DFT results

Formula	Symmetry	Theory	Remark	Magnetic moment [Bohr magnetons per atom]
orthorhombic Ba<sub>2</sub>Ni<sub>3</sub>N<sub>2</sub>	Aea2, No. 41	r2SCAN meta-GGA	the magnetic order is undecided	0.2
rhombohedral BaMn<sub>3</sub>Ti<sub>18</sub>O<sub>38</sub>	R-3, No. 148	r²SCAN+U	the magnetic order is undecided	0.2